{"formula": "Pca2₁ Hf₀.₅Zr₀.₅O₂", "case": "film orientation (011), biaxial strain -3%, alloy model: one Hf₁₆Zr₁₆O₆₄ SQS, domain state: single, tensor axes: 1 = long axis, 3 = P direction from the fluorite reference", "xc": "DFT-LDA", "remark": "not checked against measurements", "second-order elastic constant C44 [GPa]": 84, "second-order elastic constant C55 [GPa]": 104, "second-order elastic constant C66 [GPa]": 150}
{"formula": "MoF_ads → Mo_ads + F_ads on the (321) surface of molybdenum", "xc": "r²SCAN+rVV10//rev-vdW-DF2", "remark": "the same calculation in rev-vdW-DF2 missed its lab check", "activation energy from the adsorbed reactant [eV]": 0.30}
{"formula": "reaction Sc(acac)2* → Sc(acac)* + acac* on Sc/Si-terminated ScSi(010) (axes c < a < b)", "case": "acac: acetylacetonate", "xc": "optB88-vdW//rev-vdW-DF2", "remark": "this method puts whole depositions too far uphill; the program warned about an electronic state", "reaction energy for separately adsorbed reactants and products [eV]": 1.95}
{"formula": "transition state 2 of the aqueous Si(NHSiH₃)₂F-NHSiH₃ + NH₃ reaction (Si-N cleavage, silicon nitride cluster model)", "case": "3 further explicit waters, etchant at 1 mol/L, associative path; at this point: H transfer", "xc": "B3LYP-D4/C-PCM", "length of the Si–N bond to the leaving group [Å]": 1.884, "absolute value of the imaginary frequency [cm-1]": 947}
{"formula": "S substituting for Si at the coincidence interface of tetragonal MoSi2(110) with Ti(0001)", "case": "one solute per 0.71 nm² of interface, lattice-matched at 4:9 surface cells with a 0.1° twist, mismatch strain of 2.8% and 2.5% taken up by Ti", "xc": "r2SCAN meta-GGA", "remark": "not checked against measurements; an idealized interface, with no sites tried inside the Ti; a lower structure may exist; a lower, rearranged form isn't counted; the conductor would break within itself first", "free-surface segregation energy from a substitutional site in bulk MoSi₂ (negative if bound), solute on the MoSi₂ fracture surface [eV]": -2.62}
{"formula": "a-InZnO (In:Zn = 1:3)", "case": "O atom (bonded to 1 In and 3 Zn; 2.80 Å from the defect) at interstitial H (charge +1; as a hydroxyl; nearest metals Zn at 2.3 Å, Zn at 2.3 Å, Zn at 2.5 Å, Zn at 2.5 Å and In at 2.6 Å)", "xc": "LAK on r²SCAN geometries", "remark": "such values missed their lab check; a learned potential made the glass; the sign means little, as η is near 1", "¹⁷O quadrupole coupling C_Q (eQV_zz/h) [MHz]": -1.45}
{"formula": "adsorbate-free Ru (0001) facet", "case": "C atom (bonded to 2 H, O and C; one of 4 alike) of intact adsorbed Si(OEt)4, surface coverage 0.99 nm⁻²", "xc": "r²SCAN on r²SCAN+rVV10 geometries", "Q_Bader of C (ground state) [e]": 0.40, "max–min spread in initial-state C 1s chemical shifts among like atoms [eV]": 0.47}
{"formula": "Ag(111) (clean surface)", "case": "ordered monolayer of the phosphonic acid C10H6F17O3P (R-PO(OH)2 → RPO3H* + ½ H2, R = 1H,1H,2H,2H-perfluorodecyl), 2.32 molecules/nm², 1 per cell", "xc": "rev-vdW-DF2", "remark": "this kind of calculation missed its lab check", "SAM thickness (uncoated surface's top atom to molecules' top atom, H atoms excluded) [Å]": 11.4}
{"formula": "α-cristobalite SiO2(101) with 2.4 OSiMe3 and 2.4 OH per nm²", "case": "surface O atom (bonded to H and Si, and to In of the adsorbate; 3.4 Å below the adsorbate-free surface's top heavy atom) beside intact adsorbed InMe3, coverage 0.61 per nm²", "xc": "r²SCAN ΔSCF on r²SCAN+rVV10 geometries", "remark": "its lab check passed, but had no case like this; one of several forms of this termination", "O 1s binding energy (referenced to the vacuum level of the adsorbate-free surface, calibrated to one measured line) [eV]": 538.24, "oxygen 1s core-electron binding energy shift (ΔCEBE) from the same level in the substrate [eV]": 0.97, "initial-state contribution to the O 1s core-level shift relative to the substrate peak [eV]": 0.84, "final-state contribution to the O 1s core-level shift relative to the substrate peak [eV]": 0.13}
{"formula": "cubic cobalt disilicide", "sg": "Fm3̄m, No. 225", "case": "CaF2 prototype, tensile axis ∥ [110], all other σij = 0", "xc": "r2SCAN meta-GGA", "transverse strain perpendicular to the loading direction and to [001] at 1% tensile strain [%]": 0.0, "transverse strain perpendicular to the loading direction and to [001] at 2.5% tensile strain [%]": -0.1, "transverse strain perpendicular to the loading direction and to [001] at 5% tensile strain [%]": -0.1, "transverse strain perpendicular to the loading direction and to [001] at 7.5% tensile strain [%]": -0.2, "transverse strain perpendicular to the loading direction and to [001] at 10% tensile strain [%]": -0.2, "transverse strain perpendicular to the loading direction and to [001] at 12.5% tensile strain [%]": -0.3}
{"formula": "gaseous Ge(OH)(Me-amd)⁻", "case": "doublet, rearranged, anion of: (N,N'-dimethylacetamidinato)(hydroxo)germanium", "xc": "ωB97X-D3(BJ)", "Hirshfeld charge on Ge [e]": -0.14, "net Hirshfeld spin population at the Ge site": 0.78}
{"formula": "GaN(0001), with three F for every four top Ga atoms", "case": "reaction GaCl* + F* + SiCl4(g) → GaCl2* + SiFCl3(g) at a top Ga atom (originally bonded to 3 N and 3 F), in-plane supercell area: 1.40 nm2", "xc": "ωB97M-V//r²SCAN+rVV10", "remark": "not checked against measurements; the polar slab has an unscreened field", "reaction energy for uptake of the ligand [eV]": -0.93}
{"formula": "Si-O bond breaking (silylated oxide or low-k film cluster: SiF₃-OSi(CH₃)₃, etching species: OH⁻, solvent: water)", "case": "3 added explicit waters, c(etchant) = 1 mol/L, along the associative path", "xc": "ωB97M-V/C-PCM//B3LYP-D4", "remark": "this method missed its lab check; in ωB97M-V/SMD it lies below a neighboring minimum, so is no barrier from that side", "Gibbs free energy of the fourth transition state (Si-O bond cleavage) relative to the separated reactants at 25 °C [kJ/mol]": -18.2}
{"formula": "periodic (110) heterostructure of rutile-structured TiO₂ and HfO₂", "case": "1 and 1 cation planes in turn, stress-free, space group Pm, the ideal rutile cell's axes a ≤ b, single domain at 0 K and fixed strain", "xc": "DFT-LDA", "remark": "the same calculation in r2SCAN+rVV10 missed its lab check; the cell is polar, so this may be a frozen ferroelectric's response; undoped rutile TiO2 comes out much too soft", "lowest principal static k-value": 28.0, "middle eigenvalue of the static dielectric tensor": 44.8, "static relative permittivity εr (maximum principal value)": 119}
{"formula": "defect complex V_O + 2 H near the heterointerface of an amorphous HfO₂ film on amorphous InGa₃Zn₂O₈", "case": "within non-crystalline HfO₂, 0.1 Å from interface no. 2", "xc": "HISS", "remark": "one site in one model; one charge is only metastable; the glass itself may hold the carrier; includes a wider rearrangement of the stack; the same calculation in HSE06 missed its lab check", "(+2/0) charge transition level above the VBM of amorphous InGa₃Zn₂O₈ [eV]": 4.26}
{"formula": "the reaction Al(C2H5)2(Cp)* → Al(C2H5)2* + (Cp)* on Al-terminated γ-TiAl(110)", "xc": "optB88-vdW//rev-vdW-DF2", "remark": "the same calculation in rev-vdW-DF2 missed its lab check; no saddle was found on the path; a reactant or product has no intact minimum; further bonds break past the saddle", "E_max(proposed path) − E(adsorbed reactant) [eV]": 0.23, "apparent activation energy along the proposed path, relative to the reactant in the gas phase [eV]": -0.96}
{"formula": "amorphous Ga2O3", "case": "Ga atom (with a share of the trapped electrons; neighbours O at 1.96, 1.98, 2.01 and 2.16 Å; nearest metal Ga at 2.49 Å; 2.76 Å from the defect) at interstitial H (charge -1; as a hydroxyl; nearest metals Ga at 2.6 Å, Ga at 2.6 Å, Ga at 2.8 Å, Ga at 2.8 Å and Ga at 2.9 Å)", "xc": "LAK on r²SCAN geometries", "remark": "such values missed their lab check; a learned potential made the glass; metals trap two of the electrons, and in HSE06 such forms are almost never as stable as charge +1", "C_Q(⁷¹Ga) [MHz]": -13.2, "EFG asymmetry parameter η": 0.40}
{"formula": "titanium-doped Hf₀.₅Zr₀.₅O₂ in the polar Pca2_1 phase, Ti on 25% of cation sites", "case": "stress-free, one SQS (Hf₁₂Zr₁₂Ti₈O₆₄), homogeneous switching, polar layers become spacers and spacers become polar", "xc": "r²SCAN+rVV10", "average relative displacement of anions and cations on polarization reversal [Å]": 0.464, "average effective charge carried by an anion during switching [e]": -1.95}
{"formula": "reactant complex of the gas-phase protolysis Ir(acac)3 + HCl → Ir(acac)2Cl + Hacac", "case": "singlet; Hacac: acetylacetone (enol), acac: acetylacetonate", "xc": "PW6B95-D3(BJ)//ωB97X-D3(BJ)", "remark": "not checked against measurements", "enthalpy change from the free reactants at 298 K [kJ/mol]": -32.0}
{"formula": "H-saturated Ge(100)-(2×1) dimer surface, one H per dimer atom", "case": "reaction Ge-H* + Hf(NMe2)4 → Ge-NMe2* + HfH(NMe2)3 (ligand's swap with surface hydrogen), 1.28 nm² simulation cell", "xc": "ωB97M-V//r²SCAN+rVV10", "remark": "not checked against measurements", "adsorption energy prior to reaction, negative for binding [eV]": -0.79, "reaction energy from separated reactants to separated products [eV]": 0.84, "energy change from the separated reactants to the separated products, at the energetically preferred site found [eV]": 0.75, "energy of the adsorbed products relative to the separated reactants, before desorption [eV]": -0.11, "E_des (product) [eV]": 0.96}
{"formula": "amorphous Si3N4 with 4.3 NH2 and 4.3 NH per nm²", "case": "reaction Mo(C6H6)2 → Mo(C6H6)* + C6H6, 1.16 nm² cell, gas at 10 Pa", "xc": "transition-state theory on HSE06-D3(BJ)//r²SCAN+rVV10", "remark": "r2SCAN+rVV10 missed its lab check on sticking probabilities; a lower path may exist; a structure isn't fully relaxed; its edge-sharing tetrahedra may be unusually reactive; one patch of a glass that a learned potential made; the saddle may be that of another motion; the slab has a lower form", "lg(r_net / s⁻¹) per site, competing pathways excluded, T = 150 °C": -14.0, "lg(r_net / s⁻¹) per site, competing pathways excluded, T = 250 °C": -11.4, "lg(r_net / s⁻¹) per site, competing pathways excluded, T = 350 °C": -9.6, "lg(r_net / s⁻¹) per site, competing pathways excluded, T = 450 °C": -8.3}
{"formula": "IrCl(CO)₃/SiH₂I₂ thermal ALD process for IrSi on Si-terminated IrSi(011) (b < a < c)", "case": "doses: 10 Pa for 2 s then 100 Pa for 10 s, with 5 s purges", "xc": "a mean-field microkinetic model on RPBE//rev-vdW-DF2 (worse than guessing on published processes)", "remark": "this model missed its lab check; growth from the precursor alone may be false; the model has no sink for the precursor's carbon, so any that stays limits growth; some by-products' volatility is assumed; self-limited growth, off the film's composition; the amount may depend on the film's assumed reach", "net GPC (Ir, 400 °C) [atoms/nm²]": 6.5, "net GPC (Si, 400 °C) [atoms/nm²]": 1.1}
{"formula": "amorphous InGaZnO4 (cooled at 270 K/ps)", "case": "O atom (bonded to 3 In and 1 Zn; 2.98 Å from the defect) at interstitial H (charge +1; as a hydroxyl; nearest metals Zn at 2.4 Å, Zn at 2.5 Å, Ga at 2.6 Å, In at 2.8 Å and Zn at 2.8 Å)", "xc": "r2SCAN meta-GGA", "remark": "such values missed their lab check; a learned potential made the glass; includes a lasting rearrangement of the glass", "¹⁷O quadrupole coupling C_Q (eQV_zz/h) [MHz]": 3.11, "EFG asymmetry parameter η": 0.85}
{"formula": "ferroelectric orthorhombic (Pca2_1) ZrO₂ with 3.12% uncompensated oxygen vacancies (per O site)", "case": "Zr₃₂O₆₂ cell at zero stress, coherent polarization reversal via the tetragonal structure", "xc": "r2SCAN meta-GGA", "remark": "the same calculation in r2SCAN+rVV10 missed its lab check; real films switch at far lower fields", "forward-switching intrinsic Ec, from the steepest gradient of the energy–polarization path [MV/cm]": 10.8, "intrinsic coercive field from the maximum slope of the switching path, backward [MV/cm]": 10.8}
{"formula": "isolated neutral Mg–Mn diatomic system", "case": "lowest state identified, atoms colliding head-on, vs. initial relative kinetic energy", "xc": "scalar-relativistic MP2", "remark": "not checked against measurements; less sure, as one determinant describes the pair poorly", "classical turning point at 1 eV [Å]": 2.483, "classical turning point at 3 eV [Å]": 1.979, "classical turning point at 10 eV [Å]": 1.508, "classical turning point at 30 eV [Å]": 1.170, "classical turning point at 100 eV [Å]": 0.890}
{"formula": "gaseous SrF2⁻", "case": "doublet, anion of: strontium difluoride", "xc": "ωB97X-D3(BJ)", "harmonic frequency 1 of 3 (lowest to highest) [cm-1]": 108, "harmonic frequency 2 of 3 (lowest to highest) [cm-1]": 404, "harmonic frequency 3 of 3 (lowest to highest) [cm-1]": 406}
{"formula": "dissociative attachment of a free electron to CH₃CHF (gas phase, products CH₃CF⁻ and H)", "case": "parent molecule: 1-fluoroethyl radical", "xc": "B2GP-PLYP-D3(BJ)//ωB97X-D3(BJ)", "remark": "not checked against measurements", "thermochemical onset at 0 K [eV]": 3.51}
{"formula": "SiH2(NHtBu)2 adsorbed on bare Cu(111)", "case": "coverage 0.67 per nm², intact", "xc": "rev-vdW-DF2", "d_min(Si_ads-Cu_surf) [Å]": 2.39}
{"formula": "gaseous dmamp", "case": "name: 1-dimethylamino-2-methyl-2-propoxyl radical", "xc": "ωB97X-D3(BJ)", "vibrational zero-point energy [eV]": 5.367}
{"formula": "clean (100)-oriented MgO surface", "case": "F atom (bonded to W; one of 2 alike) of intact adsorbed WF6, surface coverage 0.71 nm⁻²", "xc": "r²SCAN on r²SCAN+rVV10 geometries", "remark": "a bond of the surface opens; less sure, as electrons probably drifted into a level that the hole pulls down", "Bader charge of F with the core hole (hole charge included) [e]": 0.06, "adsorbate Bader electron gain in the core-hole state (overstates charge transfer)": 0.44}
{"formula": "sinoite (disilicon dinitride oxide)", "case": "N-on-O antisite defect, most stable configuration of each charge state", "xc": "HSE06 hybrid DFT", "remark": "not checked against measurements", "relaxation volume in charge state 0 [Å^3]": 2.9}
{"formula": "Ta", "sg": "Im-3m", "case": "Ru migration by the vacancy mechanism, path: the lowest for long-range travel, on Ta's site, paired with a vacancy of Ta", "xc": "r2SCAN meta-GGA", "remark": "the same calculation in PBEsol missed its lab check", "lowest principal component of the activation elastic dipole tensor, transition state minus the orientation average of the ground state (positive if the crystal expands) [eV]": 0.7, "middle principal value of the elastic dipole difference between the transition state and the orientational average of the ground state, positive for expansion [eV]": 2.8, "highest principal value of the activation elastic dipole tensor (saddle point minus orientation-averaged ground state, positive for expansion) [eV]": 2.8}